Simulation summary

Y₆Bi₂TeSe₃ (C2/m) / r2SCAN+rVV10 / plasma frequency: 3.19 eV / rms Fermi velocity: 5.29 ×10⁵ m/s / resistivity times mean free path: 26.9 ×10⁻¹⁶ Ω m² / lowest plasma frequency: 2.73 eV / highest plasma frequency: 3.50 eV / resistivity times mean free path along best axis: 22.8 ×10⁻¹⁶ Ω m²
Mg17InAl11 (Cm) / r²SCAN / plasma frequency: 4.39 eV / rms Fermi velocity: 6.76 ×10⁵ m/s / resistivity times mean free path: 18.8 ×10⁻¹⁶ Ω m² / lowest plasma frequency: 4.33 eV / highest plasma frequency: 4.44 eV / resistivity times mean free path along best axis: 18.6 ×10⁻¹⁶ Ω m²
Zr₂Ru₆C (Fm3̄m) / r²SCAN / plasma frequency: 5.26 eV / rms Fermi velocity: 4.64 ×10⁵ m/s / resistivity times mean free path: 8.82 ×10⁻¹⁶ Ω m²
La₆RuPt₂ (P2₁/c) / r²SCAN / plasma frequency: 1.84 eV / rms Fermi velocity: 2.00 ×10⁵ m/s / resistivity times mean free path: 31.5 ×10⁻¹⁶ Ω m² / lowest plasma frequency: 1.79 eV / highest plasma frequency: 1.92 eV / resistivity times mean free path along best axis: 28.6 ×10⁻¹⁶ Ω m²